Simulation summary

The (11-20) surface plane of Ti4C3Bi in R-3m (film thickness 6.3 Å) was studied in GGA-PBEsol, where its surface energy per unit area equals 2.45 J m⁻².